Computed values

1. C5H10N2O6 (space group P21), under 8 GPa: r²SCAN+D3(BJ) (remark: without LO-TO splitting) top optical phonon 3678 cm⁻¹
2. TaWO5 (space group C2/c): GGA-PBEsol (remark: without LO-TO splitting) top optical phonon 932 cm⁻¹
3. Ba6Pd5O15 (space group R32): GGA-PBEsol (remark: without LO-TO splitting) top optical phonon 607 cm⁻¹
4. Fe2Pt7 (space group P-31m): MACE-MPA-0 (machine-learned potential) (remark: without LO-TO splitting) top optical phonon 220 cm⁻¹